First-principles data

AlPSiS [P3m1], sheet, 2 layers
functional: PBEsol+D3(BJ)
electron effective mass m*: 0.72 m_e